LaPrS3 (Pnma)
functional: r2SCAN+rVV10
remark: 4f moments left out
magnetic moment per atom: 0.00 μB/atom